[DFT (r2SCAN)] W segregant at the Σ11 (113)[1-10] STGB in fcc Ir, solute at the Ir site with the most free volume, 1 atom per 0.86 nm² (remark: this method missed its lab check): ΔE_seg (bulk Ir substitutional reference, negative = exothermic segregation) = 0.09 eV